Mg₂ScN (R3̄m, #166) by hybrid DFT (HSE06) => elastic constant C44 19.57 GPa, Poisson's ratio (Hill average) 0.296, longitudinal speed of sound in a polycrystal 6.445 km/s, transverse speed of sound in a polycrystal 3.471 km/s, elastic Debye temperature 443.0 K
L12 NbRu₃ (Pm3̄m, #221) by DFT (r2SCAN) => elastic constant C44 178.7 GPa, Poisson's ratio (Hill average) 0.291, longitudinal speed of sound in a polycrystal 6.451 km/s, transverse speed of sound in a polycrystal 3.503 km/s, elastic Debye temperature 476.6 K
Pb3GeSe4 (R-3m) by GFN1-xTB (tight binding) => elastic constant C44 96.69 GPa, Poisson's ratio (Hill average) 0.299, longitudinal speed of sound in a polycrystal 4.258 km/s, transverse speed of sound in a polycrystal 2.279 km/s, elastic Debye temperature 261.9 K
Ta2W2Co (I4/mmm) by PET-OMat-S (machine-learned potential) (remark: not the ground state) => elastic constant C44 73.74 GPa, Poisson's ratio (Hill average) 0.351, longitudinal speed of sound in a polycrystal 4.534 km/s, transverse speed of sound in a polycrystal 2.175 km/s, elastic Debye temperature 289.3 K
LiNa₂AgO₂ (I4/mmm, #139) by MACE-MPA-0 (machine-learned potential) => elastic constant C44 16.34 GPa, Poisson's ratio (Hill average) 0.228, longitudinal speed of sound in a polycrystal 4.695 km/s, transverse speed of sound in a polycrystal 2.788 km/s, elastic Debye temperature 367.8 K
Fe₄Ir₂GaSi (P4̄m2, #115) by PET-OMat-S (machine-learned potential) => elastic constant C44 106.5 GPa, Poisson's ratio (Hill average) 0.331, longitudinal speed of sound in a polycrystal 4.907 km/s, transverse speed of sound in a polycrystal 2.467 km/s, elastic Debye temperature 353.0 K
TaHfW2 (Fm-3m), on the lattice of TaNbW2 by DFT (PBEsol) => elastic constant C44 88.30 GPa, Poisson's ratio (Hill average) 0.354, longitudinal speed of sound in a polycrystal 4.524 km/s, transverse speed of sound in a polycrystal 2.152 km/s, elastic Debye temperature 283.3 K
Mn₂Pd₄InP (R3̄m, #166) by MACE-MPA-0 (machine-learned potential) => elastic constant C44 7.01 GPa, Poisson's ratio (Hill average) 0.443, longitudinal speed of sound in a polycrystal 4.122 km/s, transverse speed of sound in a polycrystal 1.316 km/s, elastic Debye temperature 178.6 K
Zr₃Pt₄As₄ (I4̄2m, #121), on the lattice of Zr3Pt4Sb4 by PET-OMat-S (machine-learned potential) => elastic constant C44 44.42 GPa, Poisson's ratio (Hill average) 0.314, longitudinal speed of sound in a polycrystal 3.602 km/s, transverse speed of sound in a polycrystal 1.876 km/s, elastic Debye temperature 218.1 K
FePt₃Co₁₂ (P4/mmm, #123) by EAM (force field) => elastic constant C44 92.62 GPa, Poisson's ratio (Hill average) 0.368, longitudinal speed of sound in a polycrystal 4.608 km/s, transverse speed of sound in a polycrystal 2.103 km/s, elastic Debye temperature 311.1 K
MgZn₄SSe₄ (I4̄m2, #119) by PET-OMat-S (machine-learned potential) => elastic constant C44 32.67 GPa, Poisson's ratio (Hill average) 0.303, longitudinal speed of sound in a polycrystal 4.448 km/s, transverse speed of sound in a polycrystal 2.362 km/s, elastic Debye temperature 274.3 K
Fe₃AlGe₂ (P6/mmm, #191) by PET-OMat-S (machine-learned potential) => elastic constant C44 59.47 GPa, Poisson's ratio (Hill average) 0.253, longitudinal speed of sound in a polycrystal 6.133 km/s, transverse speed of sound in a polycrystal 3.527 km/s, elastic Debye temperature 479.5 K
Mn₂RuInN (P4/mmm, #123) by SevenNet-l3i5 (machine-learned potential) => elastic constant C44 38.08 GPa, Poisson's ratio (Hill average) 0.375, longitudinal speed of sound in a polycrystal 6.407 km/s, transverse speed of sound in a polycrystal 2.868 km/s, elastic Debye temperature 409.1 K
ZrSn₃Se₈ (P3̄m1, #164) by DFT-LDA => elastic constant C44 11.77 GPa, Poisson's ratio (Hill average) 0.309
Cs₂InI₅ (P4/mmm, #123) by PET-OMat-S (machine-learned potential) => elastic constant C44 0.90 GPa, Poisson's ratio (Hill average) 0.343, longitudinal speed of sound in a polycrystal 1.622 km/s, transverse speed of sound in a polycrystal 0.793 km/s, elastic Debye temperature 70.03 K
LiCd₂GaTe₄ (I4̄2m, #121), on the lattice of LiCd2InTe4 by PET-OMAD-S (machine-learned potential) => elastic constant C44 18.47 GPa, Poisson's ratio (Hill average) 0.280, longitudinal speed of sound in a polycrystal 2.960 km/s, transverse speed of sound in a polycrystal 1.637 km/s, elastic Debye temperature 168.8 K
ScPdLiAl (F-43m), on the lattice of ScNiLiAl by DFT (r2SCAN) => elastic constant C44 79.85 GPa, Poisson's ratio (Hill average) 0.308, longitudinal speed of sound in a polycrystal 6.504 km/s, transverse speed of sound in a polycrystal 3.425 km/s, elastic Debye temperature 467.1 K
Rb₂CdGeTe₄ (I4̄2m, #121) by PET-OMAD-S (machine-learned potential) => elastic constant C44 7.07 GPa, Poisson's ratio (Hill average) 0.276, longitudinal speed of sound in a polycrystal 2.392 km/s, transverse speed of sound in a polycrystal 1.329 km/s, elastic Debye temperature 135.8 K
Ga₂Al₂As₃Sb (P3m1, #156) by GFN1-xTB (tight binding) => elastic constant C44 20.03 GPa, Poisson's ratio (Hill average) 0.315, Vickers hardness (empirical estimate) 3.830 GPa, longitudinal speed of sound in a polycrystal 4.481 km/s, transverse speed of sound in a polycrystal 2.330 km/s, elastic Debye temperature 269.2 K
ScTiPt (P6̄2m, #189) by PET-OMat-S (machine-learned potential) => elastic constant C44 47.24 GPa, Poisson's ratio (Hill average) 0.385, longitudinal speed of sound in a polycrystal 4.332 km/s, transverse speed of sound in a polycrystal 1.872 km/s, elastic Debye temperature 236.8 K
InGa6N3As4 (R3m) by SevenNet-l3i5 (machine-learned potential) => elastic constant C44 25.21 GPa, Poisson's ratio (Hill average) 0.335, Vickers hardness (empirical estimate) 4.095 GPa, longitudinal speed of sound in a polycrystal 4.457 km/s, transverse speed of sound in a polycrystal 2.220 km/s, elastic Debye temperature 278.6 K
Sc₂FeAg (P4/mmm, #123) by SevenNet-0 (machine-learned potential) => elastic constant C44 4.23 GPa, Poisson's ratio (Hill average) 0.423
Fe3Ni (R-3m) by EAM (force field) => elastic constant C44 55.55 GPa, Poisson's ratio (Hill average) 0.324, longitudinal speed of sound in a polycrystal 5.541 km/s, transverse speed of sound in a polycrystal 2.827 km/s, elastic Debye temperature 416.0 K
Ba₂HgSe₂F₂ (P4̄m2, #115) by SevenNet-0+D3(BJ) (machine-learned potential) => elastic constant C44 24.02 GPa, Poisson's ratio (Hill average) 0.314, longitudinal speed of sound in a polycrystal 3.289 km/s, transverse speed of sound in a polycrystal 1.714 km/s, elastic Debye temperature 195.4 K
MgCoPt₂B (P4/mmm, #123), on the lattice of MgCoNi2B by DFT (PBEsol) => elastic constant C44 105.4 GPa, largest spin moment on one atom 0.000 μB, Poisson's ratio (Hill average) 0.342, longitudinal speed of sound in a polycrystal 6.406 km/s, transverse speed of sound in a polycrystal 3.139 km/s, elastic Debye temperature 472.2 K
ZrMo3 (Fm-3m) by DFT (PBEsol) => elastic constant C44 56.27 GPa, Poisson's ratio (Hill average) 0.347, longitudinal speed of sound in a polycrystal 5.784 km/s, transverse speed of sound in a polycrystal 2.799 km/s, elastic Debye temperature 368.5 K
AlO (P4₁2₁2, #92) by MACE-MPA-0+D3(BJ) (machine-learned potential) => elastic constant C44 48.73 GPa, Poisson's ratio (Hill average) 0.341
Pb₃CdSe₄ (P4/mmm, #123) by MACE-MPA-0 (machine-learned potential) => elastic constant C44 15.17 GPa, Poisson's ratio (Hill average) 0.289, longitudinal speed of sound in a polycrystal 3.116 km/s, transverse speed of sound in a polycrystal 1.697 km/s, elastic Debye temperature 184.3 K
LiScNiSi (F4̄3m, #216) by DFT (PBEsol) => elastic constant C44 96.85 GPa, Poisson's ratio (Hill average) 0.220, longitudinal speed of sound in a polycrystal 7.169 km/s, transverse speed of sound in a polycrystal 4.297 km/s, elastic Debye temperature 604.0 K
SrMgS₂O₈ (R3̄, #148) by SevenNet-l3i5 (machine-learned potential) => elastic constant C44 31.47 GPa, Poisson's ratio (Hill average) 0.246, longitudinal speed of sound in a polycrystal 5.250 km/s, transverse speed of sound in a polycrystal 3.045 km/s, elastic Debye temperature 436.0 K
NaAu₅Zn (I4̄m2, #119) by MACE-MPA-0 (machine-learned potential) => elastic constant C44 14.91 GPa, Poisson's ratio (Hill average) 0.390, longitudinal speed of sound in a polycrystal 2.944 km/s, transverse speed of sound in a polycrystal 1.248 km/s, elastic Debye temperature 157.0 K
USbS (I4/mmm, #139) by MACE-MPA-0 (machine-learned potential) => elastic constant C44 40.04 GPa, Poisson's ratio (Hill average) 0.222, longitudinal speed of sound in a polycrystal 3.720 km/s, transverse speed of sound in a polycrystal 2.224 km/s, elastic Debye temperature 256.5 K